optB88-vdW//rev-vdW-DF2 predicts that the reaction SiH3CH3* → SiH2CH3* + H* on Si-terminated NbSi2(10-12) precovered with 16.9 Nb per nm² (1.53 nm² cell) (remark: the same calculation in rev-vdW-DF2 missed its lab check on clean surfaces' barriers; the surface itself rearranges; the layer rearranges into a lower form than its reference; an adsorbed state may be short-lived; the layer is metastable; no saddle, as the path falls straight to the products) has an energy of the highest point on the proposed reaction path with respect to the isolated adsorbed products of 1.05 eV.